Computed values

* diffusion of the pair of substitutional S and a vacancy on Si sites along the (101) twin boundary in C54 TiSi2, axis convention a < b < c (shortest to longest): GGA-PBEsol (remark: not checked against measurements) segregation energy from the same defect in bulk TiSi2 (negative if bound) -1.22 eV